DFT results

crystal  symmetry  case  expt.  functional  remark  result
tetragonal YNiSiN  P4/nmm  -  -  MACE-MPA-0 (machine-learned potential)  -  volume per atom 13.8 Å³ per atom
tetragonal YCoAl₅  P4/mmm  Fe replacing Co, 25% Fe  -  rVV10  -  mean density of states in a window of roughly ±0.4 eV centred on EF 0.330 states/eV per atom
NbSn₂S₆  -  neutral Nb vacancy defect in a sheet, 36-atom cell  -  GGA-PBEsol  -  mean density of states in a window of roughly ±0.4 eV centred on EF 0.460 states/eV per atom
orthorhombic MgZnGeO₄  Imma  -  -  rigid-ion Morse (force field)  -  shear modulus (VRH average) 87.95 GPa; aggregate Young's modulus Y (VRH) 226.3 GPa; largest normal-mode wavenumber at the simulation cell's Brillouin-zone center 883.4 cm^-1; mixing energy relative to Mg₂GeO₄ and Zn₂GeO₄ in the Fd3̄m structure 1.143 meV atom⁻¹; ν_VRH 0.286; longitudinal acoustic velocity (polycrystalline average) 7.473 km/s
LaBiO4  -  (001) film, about 10 Å thick (on the ordered crystal's own axes)  -  vdW-DF-cx  -  ionization potential 5.87 eV
NbRh  P4/mmm  In substituting for Nb, 6.25% In  -  WC  -  mean density of states in a window of roughly ±0.4 eV centred on EF 0.838 states/eV per atom
orthorhombic PbSnS₂  Pmmn  (010) face, 11.7 Å film  -  GGA-PBEsol  -  E_vac − E_CBM 3.36 eV
tetragonal CaTaNO₂  I4/mcm  (100) face, 5.4 Å film  -  HSE  -  average nearest-neighbour interatomic distance 1.997 Å; film thickness measured between the outermost atomic centers 4.544 Å; separation of the closest pair of atoms 1.841 Å
trigonal Ba₃In₂WO₉  P3̄m1  neutral Ba vacancy defect (site 2 of 2), 45-atom cell, from the pure elements  -  HSE  doubtful: it includes the strain energy of another functional's geometry  ΔEf 9.11 eV
CdGaAsS  R3m  (11-20) surface, 16.2 Å film  -  HSE  -  calculated electronic band gap 1.87 eV
tetragonal VTe₄  P4/mcc  (100) face, 12.7 Å film  -  GGA-PBEsol  -  E_vac − EF 4.67 eV
orthorhombic Mg₂NiGa₃  Cmcm  (010) face, 8.5 Å film  -  HSE  doubtful: it includes the strain energy of another functional's geometry  surface energy 1.12 J/m^2
tetragonal B₃N₂P  I4̄m2  (100) face, 6.9 Å film  -  HSE  -  ionization potential 5.05 eV
cinnabar-type mercury(II) selenide  P3₂21  Te replacing Se, 1 in 12  undoped HgSe (F-43m): band gap 0.0 eV (zero-gap material)  HSE06+D3  -  calculated max. energy gap near EF 1.514 eV; calculated energy gap between occupied and unoccupied states 1.514 eV
monoclinic Rh₃PtGa₂  P2/m  neutral Rh-on-Ga antisite defect, 24-atom cell, from the pure elements  -  GGA-PBEsol  -  ΔEf 1.95 eV
ordered In₀.₂₅Ga₀.₇₅  -  thin film exposing the (100) face, about 8 Å thick ({110} on the underlying tetragonal axes), with Pd for the outermost Ga  -  AM05  -  calculated electronic band gap 0.00 eV